DFT results

At the r²SCAN level, the 193Ir Mössbauer spectrum of BaRhIrGa2 [P4/nmm, No. 129] shows an Ir quadrupole splitting of -1.60 mm/s, an iridium electric field gradient (Vzz) of -10.4 ×10²¹ V/m² and an iridium electric field gradient (EFG) asymmetry parameter of 0.00.
According to r²SCAN+SOC, Cr6AlSi [Pm-3, No. 200] has a MAE per unit volume of 0.0061 MJ/m³ and a magnetic anisotropy energy (MAE) of 0.0006 meV per magnetic atom.
At the r²SCAN+SOC level, V2CrB2 [P4/mbm, No. 127] shows a MAE per unit volume of -0.22 MJ/m³ and a magnetic anisotropy energy (MAE) of -0.064 meV per magnetic atom.
According to r²SCAN+SOC, HfVSn4 [I4/mcm] has a Hf orbital magnetic moment (spin quantization axis along c) of -0.039 μB, a Sn orbital magnetic moment (spin quantization axis along c) of -0.005 μB and an orbital contribution to the Hf magnetic moment with spins oriented along the a axis of -0.038 μB.
At the r²SCAN shifted to the HSE06 gap level, K3Ir2O6 [R-3, No. 148] shows a n(0) of 3.24 and a n at 589 nm of 1.80.
According to r²SCAN+rVV10, NaLiHgSe2 [C2/m, No. 12] has a mercury electric field gradient (Vzz) of 51.8 ×10²¹ V/m², a mercury electric field gradient (EFG) asymmetry parameter of 0.32, an absolute value of eQV_zz/h at the mercury nucleus of 485 MHz and a position of the highest-frequency peak in the mercury NQR spectrum of 246 MHz.
At the r²SCAN+rVV10 level, RbK2U2S7 [Cmcm, No. 63] shows a computed smallest direct band-gap energy Eg,dir of 0.66 eV.
According to r²SCAN+rVV10, Hg3Te2Br2 [I213, No. 199] has a mercury electric field gradient (Vzz) of -49.4 ×10²¹ V/m², a mercury electric field gradient (EFG) asymmetry parameter of 0.23, an absolute value of eQV_zz/h at the mercury nucleus of 462 MHz and a position of the highest-frequency peak in the mercury NQR spectrum of 233 MHz.
According to PBE0, substitutional Sr on the La site adjacent to substitutional N on the O site in rhombohedral perovskite lanthanum aluminum oxide (remark: N_O–Sr_La(+5) may not be converged) has a trap level Et − Ev (5+/3+) of 0.83 eV.
According to r²SCAN, Mg4IrPdGe2 [P-6m2, No. 187] has an iridium electric field gradient (Vzz) of 4.82 ×10²¹ V/m², an iridium electric field gradient (EFG) asymmetry parameter of 0.00, an absolute value of eQV_zz/h at the iridium nucleus of 95.2 MHz and a position of the highest-frequency peak in the iridium NQR spectrum of 47.6 MHz.
According to r²SCAN, the 197Au Mössbauer spectrum of YAuSi2 [P21/m, No. 11] has an Au quadrupole splitting of -1.97 mm/s, a gold electric field gradient (Vzz) of -16.8 ×10²¹ V/m² and a gold electric field gradient (EFG) asymmetry parameter of 0.82.
At the r²SCAN+SOC level, electron carriers in zinc(II) sulfide (ZnS) [P3m1, No. 156] shows a S at carrier concentration 1e+18 cm⁻³ and T = 300 K of -282 μV K⁻¹, a S at carrier concentration 1e+19 cm⁻³ and T = 300 K of -110 μV K⁻¹ and a S at carrier concentration 1e+20 cm⁻³ and T = 300 K of -30 μV K⁻¹.